{"formula": "ordered In₀.₅Ga₀.₅Te", "case": "two-dimensional structure", "xc": "PBE", "remark": "doubtful", "CBM depth below vacuum [eV]": 4.15}